DFT (PBEsol) gives a single Pd adatom on the Mo(100) surface a shortest distance to an Mo atom at the most stable adsorption site of 2.65 Å, a Δz from the clean surface's topmost atom, at the most stable binding site of 1.28 Å, a net atomic charge from Bader analysis at the most stable site of -0.75 e and a magnitude of the adatom's Hirshfeld magnetic moment (spin only) at the lowest-energy site of 0.00 Bohr magnetons.